{"formula": "LuHfNbO6", "sg": "P312, No. 149", "xc": "r²SCAN", "ΔH_f [eV/atom]": -3.4}